Simulation summary

[rev-vdW-DF2] parallel-stacked bilayer GaS halfway between the AbbA BccB and AbbA CaaC stackings, biaxial strain ε = -2%, site order: bottom to top, uppercase = anion (remark: not checked against measurements): stacking energy relative to AbbA BccB = 12.03 meV per unit cell, spacing of the atomic planes bounding the van der Waals gap = 3.260 Å
[r²SCAN] Ge dangling bond bonded to two Si atoms and one Ge atom near the interface between SiO2 and fully relaxed Si0.75Ge0.25(001), 0.9 Å into the Si0.75Ge0.25 from interface 1, total charge 0, reaction: Ge• + H2O → Ge-OH + H (remark: one path at one site in one model; the released atom ends up bonded, not free; not checked against measurements): EIS − E(DB⁰) − E(H2O, gas) = 0.08 eV, transition-state energy relative to the isolated neutral dangling bond and gas-phase H2O = 0.88 eV, formation energy of the final state from the neutral dangling bond and gas-phase H2O = 0.18 eV
[r²SCAN] 4H-carborundum, B_C–B_Si pair, 4H polytype, charge -1, Cs symmetry, local vibrational mode: the only one, mainly a stretch of C-B, in a phonon gap (remark: its lab check passed, but had no case like this): change in harmonic vibrational frequency when carbon-13 replaces one carbon-12 atom 1.70 Å from the defect's boron = -14.6 cm⁻¹
[r²SCAN on r²SCAN+rVV10 geometries] hydroxylated monoclinic ZrO2(001) surface (7.5 bridging OH/nm²), C atom (in C6H16HfN2; bonded to 3 H and N; one of 2 alike) of the adsorbed product of the step O-H* + O-Hf(NEtMe)3* → (O)2Hf(NEtMe)2* + HNEtMe (earlier: Hf(NEtMe)4 binds at O-H and loses NEtMe as HNEtMe), adsorbed at a surface density of 0.93 × 10¹⁴ per cm² (remark: the product may have lower forms): ground-state q_Bader(C) = 0.41 e, Bader atomic charge q(C) in the core-hole final state, hole charge counted = -0.73 e, change in adsorbate Bader electron population from the ground state to the core-hole state (overestimates electron transfer) = 0.17, spread of initial-state C 1s binding-energy shifts over like sites (maximum minus minimum) = 0.11 eV
[r²SCAN on HSE06 geometries] alpha-aluminum(III) oxide, Ga_Al–La_Al pair, charge -1, spin 1/2, about C1 symmetry, nucleus: O with 3 Al at 1.81 to 1.92 Å and 1 Ga at 1.98 Å, 1.98 Å from the atom with the most spin (remark: this charge is never the stable one; in a test radical the isotropic part was over 25% off the all-electron value): ¹⁷O isotropic hyperfine coupling constant = -163 MHz, axial component of the ¹⁷O hyperfine tensor, (A∥ − A_iso)/2 = -17.3 MHz
[HSE06] diamond cubic elemental silicon, Al_Si–Se_Si pair, M_tot = 0 μ_B at q = +1, M_tot = 1 μ_B at q = 0 (remark: such barriers missed their lab check, and real ones can be far lower): electron capture barrier from Marcus theory (initial charge state +1) = 0.15 eV
[LAK ΔSCF on r²SCAN geometries] amorphous oxide of In and Zn in the atomic ratio 1:2, metal with a share of the trapped electrons at an O vacancy holding one H (charge -1; with two electrons trapped on metals) (remark: not checked against measurements; a learned potential made the glass; without the cell's charged background, about 0.2 eV higher per unit of positive charge; most sites may ionize in a larger cell; some sites include a lasting rearrangement of the glass; most sites are probably less stable than at charge +1): lowest Zn 2p chemical shift from the mean zinc binding energy in the defect-free film (19 sites where the atom is zinc) = -0.58 eV, Zn 2p binding energy minus its mean over Zn atoms in the defect-free film, highest of 19 sites where the atom in question is Zn = 0.78 eV, ΔEB(Zn 2p) relative to the Zn average in the defect-free film (mean of the 4 sites coordinated to 2 O) = 0.01 eV, ΔEB(Zn 2p) relative to the Zn average in the defect-free film (mean of the 15 sites coordinated to 3 O) = -0.07 eV
[PBEsol + harmonic transition-state theory on rescaled r²SCAN geometries and vibrations] Ni3Si [Pm-3m], Br migration by the interstitial mechanism, at rest Br takes a site of Si and pushes that atom out, under 1 bar each of HBr and H2, as if the solution stayed dilute and no compound formed (remark: not checked against measurements; the small cell strains the interstitial, raising its energy; the small cell strains the saddle, raising its energy; one saddle of the network is mostly a move of host atoms, with an assumed prefactor; reaching this path from the most stable site may cost more): log10 permeability in atoms/(m·s) at 100 °C = -97.9, log10 permeability in atoms/(m·s) at 400 °C = -46.7, log10 permeability in atoms/(m·s) at 800 °C = -22.9
[harmonic transition-state theory on RPBE//rev-vdW-DF2] reaction Ir(EtCp)(chd)* → Ir(EtCp)* + chd* on Ir(211) precovered with 5.5 H per nm², 1.82 nm² cell, chd: 1,3-cyclohexadiene (remark: an adsorbate's ring lies on the surface, and has nearly left its metal; DFT didn't follow the whole path; the saddle is mainly another motion than the bond's breaking; may be too fast, as any rise to the separated fragments isn't counted): decadic logarithm of the forward rate coefficient in s⁻¹ at 200 °C = -1.4, decadic logarithm of the forward rate coefficient in s⁻¹ at 300 °C = 1.3, decadic logarithm of the forward rate coefficient in s⁻¹ at 400 °C = 3.1
[CCSD(T)//ωB97X-D3(BJ)] gas-phase proton-transfer reaction IrCl(CO)3 + H2O2 → Ir(OOH)(CO)3 + HCl (remark: the same calculation in ωB97M-V missed its lab check on activation energies; the saddle lies below the separated products; its basis overbinds saddles with such heavy atoms, so the barrier is probably too low): enthalpy of activation at 298 K (singlet pathway, from separated reactants) = 54.9 kJ/mol
[optB88-vdW//rev-vdW-DF2] the reaction SiF3N(CH3)2* → N(CH3)2* + SiF3* on Mo/Si-terminated tetragonal MoSi2(110) (remark: the same calculation in rev-vdW-DF2 missed its lab check; DFT didn't follow the whole path): activation energy from the adsorbed reactant = 0.43 eV, transition-state energy referenced to the vapor-phase reactant = -0.39 eV
[HSE06] N vacancy with added 2 H near the interface of pseudomorphic Al0.25Ga0.75N on GaN(0001), 1.0 Å into the Al0.25Ga0.75N from interface 1, the Ga face, (0001), of GaN against Al0.25Ga0.75N (remark: one site in one model; not checked against measurements): ΔE_rxn for passivation at EF = (EC + EV)/2 of GaN (molecular H2 reservoir, negative = exothermic) = 0.47 eV
[r²SCAN] amorphous oxide of In and Zn in the atomic ratio 1:1, O atom (bonded to 2 In and 2 Zn at 1.97 to 2.36 Å), quenched structure 6, no defects (remark: such values missed their lab check; a learned potential made the glass): ¹⁷O QCC (C_Q) = 2.79 MHz, electric field gradient asymmetry parameter = 0.19
[r²SCAN+rVV10] amorphous SiOₓ with x = 1.75 (modelled as Si40O70), one He atom, at one cell's lowest site, centred 3.09 Å from the nearest atom of the undisturbed glass, closest contact He to O 3.10 Å, at rest (remark: the glass is a bond-switching model): He Bader charge = -0.01 e, maximum atomic displacement of the glass = 0.02 Å, ΔE_strain of the amorphous host = 0.00 eV
[r²SCAN] cubic cadmium(II) telluride, H_i–H_i pair, charge state 0 (remark: such values missed their lab check, which had only other elements): initial-state EB(defective) − EB(pristine) for Cd 3d, averaged over 4 atoms 2.9 Å from the defect center = 0.00 eV, initial-state EB(defective) − EB(pristine) for Te 3d, averaged over 6 atoms 3.3 Å from the defect center = -0.02 eV, initial-state EB(defective) − EB(pristine) for Cd 3d, averaged over 7 atoms 5.4 Å from the defect center = 0.00 eV, initial-state ΔBE(Te 3d) vs. defect-free crystal (single atom at r = 5.7 Å from defect center) = 0.01 eV
[ωB97M-V/SMD//B3LYP-D4] reaction in which aqueous H2O2 oxidizes the silicon–silicon bond of the Si(OH)3-Si(SiH3)2GeH3 cluster model for SiGe, stepwise oxidation mechanism, 3 additional explicit waters, etchant concentration 1 mol/L (remark: this method missed its lab check): free energy of the pre-reaction complex with respect to the isolated reactants at 25 °C = 15.0 kJ/mol, ΔGIM relative to the sum of the isolated reactants (adduct intermediate, T = 25 °C) = 69.7 kJ/mol, ΔG(TS2) vs. separated reactants (Si–O formation, Si–Si and O–O scission, H transfer, 25 °C) = 104.9 kJ/mol, product-complex free energy at 25 °C, referenced to the free reactants = -500.1 kJ/mol